Computed values

Task: estimate the r2SCAN+U result for CrLiK2F6 (space group Fm-3m, no. 225).
Answer: density 3.33 g/cm³ and energy above competing phases -53 meV/atom

Q: What does GGA-PBE give for L21 InPd2Sc?
A: The density is 8.66 g/cm³, the cohesive energy is 4.29 eV/atom and the states at Fermi level is 0.52 per eV per atom.

Task: estimate the r²SCAN result for NaNbO2 (space group P-6m2).
Answer: density 5.52 g/cm³ and cohesive energy 5.70 eV/atom

Task: estimate the r2SCAN+U result for MnBrF2 (space group P4/mmm).
Answer: density 3.70 g/cm³, energy above competing phases 150 meV/atom and states at Fermi level 0.55 per eV per atom

Task: estimate the r²SCAN result for CoFeP (space group P4/nmm, no. 129).
Answer: density 7.20 g/cm³, cohesive energy 4.64 eV/atom and states at Fermi level 0.374 per eV per atom

Task: estimate the r²SCAN result for Fe4TmGe2 (space group P4_2/mnm, no. 136).
Answer: density 8.55 g/cm³, energy above competing phases 61 meV/atom and states at Fermi level 0.49 per eV per atom

Q: What does r2SCAN+rVV10 give for Rb6O2Br4 (space group C2/c, no. 15)?
A: The density is 3.54 g/cm³ and the cohesive energy is 3.09 eV/atom.

Q: What does r²SCAN give for WUC2 (space group Pnma, no. 62)?
A: The density is 14.60 g/cm³, the energy above competing phases is -167 meV/atom, the cohesive energy is 7.54 eV/atom and the states at Fermi level is 0.60 per eV per atom.

Q: What does r2SCAN+rVV10 give for AuPd2BiO6 (space group Cmmm, no. 65)?
A: The density is 9.32 g/cm³, the cohesive energy is 3.89 eV/atom and the states at Fermi level is 0.216 per eV per atom.

Task: estimate the r2SCAN+rVV10 result for GaFe2AgTe4 (space group I-42m, no. 121).
Answer: density 5.77 g/cm³, energy above competing phases 86 meV/atom and cohesive energy 3.37 eV/atom

Task: estimate the r²SCAN result for MnAcO3 (space group Pm-3m, no. 221).
Answer: density 8.81 g/cm³, cohesive energy 6.07 eV/atom and states at Fermi level 0.10 per eV per atom

Task: estimate the r²SCAN result for TlLaTe2 (space group R3m).
Answer: density 6.39 g/cm³ and energy above competing phases 28 meV/atom

Q: What does r²SCAN give for Nb4MnS8 (space group P6_3/mmc, no. 194)?
A: The density is 4.65 g/cm³, the energy above competing phases is -10 meV/atom, the cohesive energy is 5.35 eV/atom and the states at Fermi level is 0.39 per eV per atom.
In the lab, Mn0.25NbS2 (alloy, hexagonal, P63/mmc) shows a density of 4.65 g/cm³.

Task: estimate the r²SCAN result for Pt3Tc (space group Pm-3m, no. 221).
Answer: density 18.49 g/cm³, energy above competing phases 134 meV/atom, cohesive energy 5.87 eV/atom and states at Fermi level 0.87 per eV per atom

Q: What does r²SCAN give for copper niobate (space group P2_1/c, no. 14)?
A: The density is 5.55 g/cm³, the energy above competing phases is 31 meV/atom and the cohesive energy is 6.14 eV/atom.
Experiment gives CuNb2O6 (phase not stated) a density of 5.6 g/cm³.

Q: What does GGA-PBE give for TaCrSr2O6 (space group I4/m, no. 87)?
A: The density is 6.71 g/cm³ and the cohesive energy is 6.23 eV/atom.

Task: estimate the r²SCAN result for GaMnPd2 (space group I4/mmm, no. 139).
Answer: density 9.64 g/cm³, energy above competing phases 12 meV/atom, cohesive energy 4.16 eV/atom and states at Fermi level 0.41 per eV per atom

Q: What does r²SCAN give for EuAgCs2Cl6 (space group Fm-3m, no. 225)?
A: The density is 3.92 g/cm³, the energy above competing phases is -30 meV/atom and the cohesive energy is 3.45 eV/atom.

Task: estimate the GGA-PBE result for FeZr6Sb (space group Fm-3m, no. 225).
Answer: density 7.12 g/cm³, energy above competing phases 155 meV/atom, cohesive energy 5.77 eV/atom and states at Fermi level 0.98 per eV per atom

Task: estimate the r²SCAN result for ZnBa2P2 (space group Ibam, no. 72).
Answer: density 4.65 g/cm³, energy above competing phases -53 meV/atom and cohesive energy 3.57 eV/atom

Task: estimate the r²SCAN result for WPdRa2O6 (space group Fm-3m, no. 225).
Answer: density 9.50 g/cm³, energy above competing phases 65 meV/atom and cohesive energy 5.55 eV/atom

Task: estimate the GGA-PBE result for Ga3Li11 (space group R3m, no. 160).
Answer: density 2.06 g/cm³, energy above competing phases 8 meV/atom, cohesive energy 2.02 eV/atom and states at Fermi level 0.42 per eV per atom

Q: What does r2SCAN+U give for VCrO3 (space group P-1, no. 2)?
A: The density is 4.92 g/cm³ and the energy above competing phases is 37 meV/atom.

Q: What does r²SCAN give for NbBaKO4 (space group P-3m1, no. 164) (nonmagnetic calculation)?
A: The density is 4.08 g/cm³ and the cohesive energy is 5.78 eV/atom.